Computed values

Task: estimate the r2SCAN result for an In atom (with a share of the trapped electrons; neighbours O at 2.16, 2.23, 2.27, 2.31 and 2.44 Å; nearest metal Zn at 2.71 Å; 1.89 Å from the defect) at an O vacancy (charge 0; the missing O was bonded to 2 In and 1 Zn; nearest metals Zn at 1.7 Å, In at 1.9 Å, In at 2.1 Å, In at 3.3 Å and Zn at 3.5 Å) in amorphous indium gallium zinc oxide with an atomic ratio of In:Ga:Zn = 2:1:3 (remark: not checked against measurements; a learned potential made the glass; it may ionize in a larger cell; with the core hole its sign may differ).
Answer: In 1s binding energy shift without final-state effects, relative to the In average in the defect-free film 0.35 eV and In 1s BE shift (initial state only, same atom, defective minus pristine) 0.50 eV

Q: What does r2SCAN give for an In atom (bonded to 5 O; 3.59 Å from the defect) at interstitial H (charge -1; as H on metal; nearest metals In at 1.7 Å, Zn at 2.4 Å, Zn at 2.4 Å, Zn at 2.5 Å and In at 2.8 Å) in amorphous indium gallium zinc oxide with an atomic ratio of In:Ga:Zn = 3:1:2 (remark: not checked against measurements; a learned potential made the glass; usually not the lowest form at this charge; without the cell's charged background, about 0.2 eV higher per unit of positive charge; with the core hole its sign may differ)?
A: The In 1s binding energy shift without final-state effects, relative to the In average in the defect-free film is -0.29 eV and the In 1s BE shift (initial state only, same atom, defective minus pristine) is -0.25 eV.

Task: estimate the r2SCAN result for an In atom (bonded to 6 O; 2.81 Å from the defect) at interstitial H (charge +1; as a hydroxyl; nearest metals In at 2.3 Å, Zn at 2.4 Å, Zn at 2.4 Å, Ga at 2.7 Å and In at 2.8 Å) in amorphous InGaZnO$_{4}$ generated with a cooling rate of 3 K/ps (remark: not checked against measurements; a learned potential made the glass; includes a lasting rearrangement of the glass; without the cell's charged background, about 0.2 eV higher per unit of positive charge; with the core hole its sign may differ).
Answer: In 1s binding energy shift without final-state effects, relative to the In average in the defect-free film -0.32 eV and In 1s BE shift (initial state only, same atom, defective minus pristine) 0.09 eV

Task: estimate the r2SCAN result for an In atom (bonded to 6 O; 2.92 Å from the defect) at interstitial H (charge -1; as H on metal; nearest metals In at 1.9 Å, In at 2.0 Å, In at 2.9 Å, In at 3.0 Å and In at 3.2 Å) in amorphous In2O3 (remark: not checked against measurements; a learned potential made the glass; usually not the lowest form at this charge; without the cell's charged background, about 0.2 eV higher per unit of positive charge; with the core hole its sign may differ).
Answer: In 1s binding energy shift without final-state effects, relative to the In average in the defect-free film -0.18 eV and In 1s BE shift (initial state only, same atom, defective minus pristine) 0.09 eV